Computed values

Fe3CoPdMn (space group P3m1) was studied in GGA-PBEsol, where its volume equals 11.9 A^3/atom.